{"formula": "Ti2CoAl", "sg": "#139", "case": "point defect Al(Co)^{×}, relative to the pure elements, supercell of 32 atoms", "xc": "r²SCAN", "remark": "doubtful: the cells may be in different spin or electronic states, so their differences needn't come from the stated change", "ΔE_f [eV]": 0.70}
{"formula": "PdPb2", "sg": "#140", "xc": "r²SCAN", "bulk modulus [GPa]": 74}
{"formula": "Pt3Pd2Zn4", "sg": "P-3m1", "xc": "OFR2", "calculated band gap E_g [eV]": 0.00}
{"formula": "Cd4HgS4Se", "sg": "#44", "case": "(100) surface, thickness t = 8.3 Å", "xc": "HSE", "ionisation energy [eV]": 6.29}
{"formula": "IrPt", "sg": "#141", "xc": "HSE", "average DOS within approximately ±0.2 eV of the Fermi level [states/eV per atom]": 0.812, "avg. Fermi velocity v_F [10⁵ m/s]": 5.733}
{"formula": "La5FeAg2", "sg": "#55", "case": "(010) surface, thickness t = 18.3 Å", "xc": "GGA-PBEsol", "avg. NN distance r_NN [angstrom]": 2.789, "extent of the slab's atomic coordinates along the surface normal [angstrom]": 16.63, "shortest interatomic distance d_min [angstrom]": 2.369}
{"formula": "MgHf2Ni2", "sg": "#127", "case": "(100) surface, thickness t = 10.8 Å", "xc": "MACE-MPA-0 (machine-learned potential)", "surface energy per unit area [J m-2]": 1.65}
{"formula": "wurtzite ZnSe", "sg": "P63mc", "case": "Si substituting for Se, 1 in 18", "xc": "HSE", "calculated widest gap in the density of states around E_F [eV]": 0.872, "calculated HOMO-LUMO gap [eV]": 0.769, "net spin magnetization integrated over the cell [μ_B]": 2, "largest on-site spin moment [μ_B]": 0.383, "experiment": "undoped ZnSe (wurtzite, P63mc): band gap 2.8 eV (0 K, direct)"}
{"formula": "In4Bi2SeS", "sg": "#22", "xc": "HISS", "average DOS within approximately ±0.4 eV of the Fermi level [states/eV per atom]": 0.248, "formation energy referenced to the I41/amd phases of In2BiSe and In2BiS [meV per atom]": 1.739}
{"formula": "HfTi3C2N2", "sg": "P4mm", "case": "(110) surface, 10.9 Å film", "xc": "GGA-PBEsol", "calculated band gap E_g [eV]": 0.00}
{"formula": "ScZnIn2", "case": "(001)-oriented film, ~7 Å thick ({0001} of the parent hexagonal lattice), outermost In replaced by Mg", "xc": "GGA-PBEsol", "avg. NN distance r_NN [angstrom]": 2.908, "height difference Δz between the highest and lowest atoms [angstrom]": 5.153, "distance from a substituent to the closest unsubstituted atom of the slab [angstrom]": 2.976}
{"formula": "Ta3Nb3Pt2", "sg": "R32", "case": "(10-10) surface, 4.2 Å film", "xc": "HSE03", "calculated band gap E_g [eV]": 0.00}